First-principles data

Compound & Space group & Theory & Remark & Result \\
\hline
orthorhombic VTeF & Cmmm & r2SCAN+rVV10 & - & maximum local moment m_max 2.18 μ_B; saturation magnetic polarisation Js 0.00 T; magnitude of the spin polarization at the Fermi level 0.00 %; energy change from FM to the most stable non-FM ordering -55 meV per magnetic atom \\
orthorhombic Fe2Be & Cmcm & DFT (PBEsol) & - & maximum local moment m_max 2.01 μ_B; saturation magnetic polarisation Js 1.53 T; magnitude of the spin polarization at the Fermi level 6 %; energy change from FM to the most stable non-FM ordering 12 meV per magnetic atom \\
Ca2Fe3O7 & P21 & DFT (r2SCAN) & - & maximum local moment m_max 3.62 μ_B; saturation magnetic polarisation Js 0.00 T; energy change from FM to the most stable non-FM ordering -181 meV per magnetic atom \\
triclinic Co2Al2S5 & P1 & r2SCAN+rVV10 & - & maximum local moment m_max 2.36 μ_B; saturation magnetic polarisation Js 0.05 T; energy change from FM to the most stable non-FM ordering -107 meV per magnetic atom \\
triclinic CaLa3Mn2TiNbO12 & P1 & r2SCAN+U & - & maximum local moment m_max 4.18 μ_B; saturation magnetic polarisation Js 0.00 T; energy change from FM to the most stable non-FM ordering -5 meV per magnetic atom \\
monoclinic MgCrF5 & C2/c & r2SCAN+U & the magnetic order is undecided & maximum local moment m_max 2.38 μ_B; saturation magnetic polarisation Js 0.42 T; energy change from FM to the most stable non-FM ordering 0.0 meV per magnetic atom \\
triclinic BaNi2TiO6 & P-1 & r2SCAN+U & the magnetic order is undecided & maximum local moment m_max 1.66 μ_B; saturation magnetic polarisation Js 0.05 T; energy change from FM to the most stable non-FM ordering -47 meV per magnetic atom \\
HgNi3O4 & P-3m1 & r2SCAN+U & - & maximum local moment m_max 1.67 μ_B; saturation magnetic polarisation Js 0.00 T; energy change from FM to the most stable non-FM ordering -69 meV per magnetic atom \\
hexagonal Mn2Rh2S5 & P63/mmc & r2SCAN+rVV10 & - & maximum local moment m_max 3.65 μ_B; saturation magnetic polarisation Js 0.00 T; magnitude of the spin polarization at the Fermi level 0.00 %; energy change from FM to the most stable non-FM ordering -72 meV per magnetic atom \\
monoclinic Co3Ni3Cu & P2/m & DFT (r2SCAN) & the magnetic order is undecided & maximum local moment m_max 2.04 μ_B; saturation magnetic polarisation Js 1.22 T; magnitude of the spin polarization at the Fermi level 54 %; energy change from FM to the most stable non-FM ordering 0.0 meV per magnetic atom \\
monoclinic Ti2TcO6 & P2/m & DFT (r2SCAN) & - & maximum local moment m_max 1.55 μ_B; saturation magnetic polarisation Js 0.00 T; energy change from FM to the most stable non-FM ordering -167.1 meV per magnetic atom \\
tetragonal Mn2Co4SbAs & P4/mmm & DFT (r2SCAN) & - & maximum local moment m_max 3.60 μ_B; saturation magnetic polarisation Js 1.39 T; magnitude of the spin polarization at the Fermi level 100 %; energy change from FM to the most stable non-FM ordering 193 meV per magnetic atom \\
MnGaSi & Imma & DFT (r2SCAN) & - & maximum local moment m_max 2.32 μ_B; saturation magnetic polarisation Js 0.00 T; magnitude of the spin polarization at the Fermi level 0.00 %; energy change from FM to the most stable non-FM ordering -99 meV per magnetic atom \\
tetragonal MnCoAsF & P4/nmm & r2SCAN+rVV10 & the magnetic order is undecided & maximum local moment m_max 4.37 μ_B; saturation magnetic polarisation Js 0.00 T; magnitude of the spin polarization at the Fermi level 0.00 %; energy change from FM to the most stable non-FM ordering -39 meV per magnetic atom \\
orthorhombic Cr2SiOSe4 & Pmma & r2SCAN+rVV10 & - & maximum local moment m_max 2.81 μ_B; saturation magnetic polarisation Js 0.00 T; magnitude of the spin polarization at the Fermi level 0.00 %; energy change from FM to the most stable non-FM ordering -9 meV per magnetic atom \\
MnRhO2(SeO3) & P21/c & r2SCAN+U+rVV10 & the magnetic order is undecided & maximum local moment m_max 3.54 μ_B; saturation magnetic polarisation Js 0.55 T; magnitude of the spin polarization at the Fermi level 50 %; energy change from FM to the most stable non-FM ordering 0.0 meV per magnetic atom \\
monoclinic BaCeCl5 & C2/c & r2SCAN+U & the magnetic order is undecided & maximum local moment m_max 0.99 μ_B; saturation magnetic polarisation Js 0.06 T; energy change from FM to the most stable non-FM ordering 0.0 meV per magnetic atom \\
monoclinic Ca2Fe2TaN5 & P21 & DFT (r2SCAN) & - & maximum local moment m_max 3.36 μ_B; saturation magnetic polarisation Js 0.00 T; energy change from FM to the most stable non-FM ordering -437 meV per magnetic atom \\
tetragonal Ba3Cu2O5 & P4/mmm & DFT (r2SCAN) & - & maximum local moment m_max 0.46 μ_B; saturation magnetic polarisation Js 0.00 T; energy change from FM to the most stable non-FM ordering -33 meV per magnetic atom \\
Mn3CoSb5 & Cmc21 & r2SCAN+rVV10 & - & maximum local moment m_max 3.63 μ_B; saturation magnetic polarisation Js 0.64 T; magnitude of the spin polarization at the Fermi level 10 %; energy change from FM to the most stable non-FM ordering 5 meV per magnetic atom \\
YRuO4 & P2/c & r2SCAN+rVV10 & - & maximum local moment m_max 1.33 μ_B; saturation magnetic polarisation Js 0.00 T; energy change from FM to the most stable non-FM ordering -161.1 meV per magnetic atom \\
orthorhombic FeCo2B & Pnma & revTPSS & - & maximum local moment m_max 2.38 μ_B; saturation magnetic polarisation Js 1.52 T; magnitude of the spin polarization at the Fermi level 70 %; energy change from FM to the most stable non-FM ordering 114 meV per magnetic atom \\
cubic MnRuIrSi & F-43m & DFT (r2SCAN) & - & maximum local moment m_max 3.62 μ_B; saturation magnetic polarisation Js 0.00 T; magnitude of the spin polarization at the Fermi level 0.00 %; energy change from FM to the most stable non-FM ordering -4.8 meV per magnetic atom \\
rhombohedral TlRuO3 & R-3 & DFT (r2SCAN) & - & maximum local moment m_max 1.35 μ_B; saturation magnetic polarisation Js 0.00 T; energy change from FM to the most stable non-FM ordering -253.2 meV per magnetic atom \\
orthorhombic BaY3InSi2 & Pmc21 & DFT (r2SCAN) & the magnetic order is undecided & maximum local moment m_max 0.13 μ_B; saturation magnetic polarisation Js 0.03 T; magnitude of the spin polarization at the Fermi level 31 % \\
orthorhombic MnNi2 & Immm & r2SCAN+rVV10 & - & maximum local moment m_max 3.46 μ_B; saturation magnetic polarisation Js 0.00 T; magnitude of the spin polarization at the Fermi level 0.00 % \\
rhombohedral Y5FeRh4H30 & R-3m & DFT (PBEsol) & the magnetic order is undecided & maximum local moment m_max 0.74 μ_B; saturation magnetic polarisation Js 0.04 T; magnitude of the spin polarization at the Fermi level 78 %; energy change from FM to the most stable non-FM ordering 0.0 meV per magnetic atom \\
monoclinic LaFeSnO5 & P21 & r2SCAN+U+rVV10 & - & maximum local moment m_max 3.95 μ_B; energy change from FM to the most stable non-FM ordering -91 meV per magnetic atom \\
Ni3Fe5AlCr3O15N & Cm & DFT (r2SCAN) & - & maximum local moment m_max 3.79 μ_B; energy change from FM to the most stable non-FM ordering -228 meV per magnetic atom \\
tetragonal Sr3NiO4 & I4/mmm & r2SCAN+U & - & maximum local moment m_max 1.67 μ_B; saturation magnetic polarisation Js 0.00 T; energy change from FM to the most stable non-FM ordering -44 meV per magnetic atom \\
orthorhombic LaCoNi4 & Cmmm & DFT (r2SCAN) & - & maximum local moment m_max 1.92 μ_B; saturation magnetic polarisation Js 0.44 T; magnitude of the spin polarization at the Fermi level 58 %; energy change from FM to the most stable non-FM ordering 26 meV per magnetic atom \\
hexagonal CuMgCrTe3 & P-6c2 & r2SCAN+rVV10 & - & maximum local moment m_max 3.18 μ_B; saturation magnetic polarisation Js 0.00 T; energy change from FM to the most stable non-FM ordering -4.8 meV per magnetic atom \\